First-principles data

| crystal | space group | method | result |
|---|---|---|---|
| ScHfCo4 | F-43m | r²SCAN | N(EF) including spin-orbit coupling 0.90 per eV per atom; E_coh with spin-orbit coupling 5.03 eV/atom |
| Ca2Pt4SnSb3 | P-4m2 | r²SCAN | N(EF) including spin-orbit coupling 0.47 per eV per atom |
| Ta6MoCr | I4/mmm | r²SCAN | N(EF) including spin-orbit coupling 1.00 per eV per atom |
| Y3Pt4Ga2 | C2/m | r²SCAN | N(EF) including spin-orbit coupling 0.62 per eV per atom |
| Sc5CoAu4 | P4/mmm | r²SCAN | N(EF) including spin-orbit coupling 0.59 per eV per atom |
| HfRu5Al4 | P4/mmm | r²SCAN | N(EF) including spin-orbit coupling 0.68 per eV per atom; E_coh with spin-orbit coupling 5.81 eV/atom |
| Na3Tl2NbSe6 | C2/m | r2SCAN+rVV10 | N(EF) including spin-orbit coupling 0.14 per eV per atom |
| Ir6Zn5Si | Immm | r²SCAN | N(EF) including spin-orbit coupling 0.35 per eV per atom; E_coh with spin-orbit coupling 4.52 eV/atom |
| Pd3Ag2Sn | Cmmm | r²SCAN | N(EF) including spin-orbit coupling 0.25 per eV per atom |
| CaPt2Al5 | Immm | r²SCAN | N(EF) including spin-orbit coupling 0.29 per eV per atom; E_coh with spin-orbit coupling 4.65 eV/atom |
| YAuAs2 | Cmce | r²SCAN | N(EF) including spin-orbit coupling 0.15 per eV per atom |
| BaMg6Sn4 | P-6m2 | r²SCAN | N(EF) including spin-orbit coupling 0.23 per eV per atom |
| CaSb2P | P4mm | r2SCAN+rVV10 | N(EF) including spin-orbit coupling 0.32 per eV per atom |
| Ti3CrIr2 | Cmmm | r²SCAN | N(EF) including spin-orbit coupling 0.25 per eV per atom; E_coh with spin-orbit coupling 5.76 eV/atom |
| Hf2FeCo2 | Immm | r²SCAN | N(EF) including spin-orbit coupling 0.79 per eV per atom; E_coh with spin-orbit coupling 5.42 eV/atom |
| Ba2AuGa3Al4 | P-4m2 | r²SCAN | N(EF) including spin-orbit coupling 0.38 per eV per atom |
| Ni15AlSn4 | P4/mmm | r²SCAN | N(EF) including spin-orbit coupling 0.51 per eV per atom |
| Sr12Au5In | Immm | r²SCAN | N(EF) including spin-orbit coupling 0.86 per eV per atom |
| K3Cu2HgF9 | P-3m1 | r²SCAN | N(EF) including spin-orbit coupling 0.12 per eV per atom |
| Cs3ThU3Se8 | R-3m | r2SCAN+rVV10 | N(EF) including spin-orbit coupling 0.09 per eV per atom |
| Y2Pt3InSi4 | P-4m2 | r²SCAN | N(EF) including spin-orbit coupling 0.27 per eV per atom |
| Hf6Zn6N | Fd-3m | r²SCAN | N(EF) including spin-orbit coupling 0.82 per eV per atom; E_coh with spin-orbit coupling 4.38 eV/atom |
| CuPtTaO6 | P42nm | r2SCAN+U | N(EF) including spin-orbit coupling 0.33 per eV per atom |
| Ta3RhBe8 | P3m1 | r²SCAN | N(EF) including spin-orbit coupling 0.34 per eV per atom; E_coh with spin-orbit coupling 5.21 eV/atom |